Computed values

At the binary-encounter-Bethe (BEB) theory on G0W0 levels//ωB97X-D3(BJ) level, gaseous TeF6 (name: tellurium hexafluoride) (remark: not checked against measurements) shows a total electron-impact ionization cross section at 20 eV of 0.808 Å², a total electron-impact ionization cross section at 30 eV of 3.82 Å², a total electron-impact ionization cross section at 50 eV of 7.33 Å², a total electron-impact ionization cross section at 70 eV of 8.93 Å², a total electron-impact ionization cross section at 100 eV of 9.75 Å² and a total electron-impact ionization cross section at 200 eV of 9.13 Å².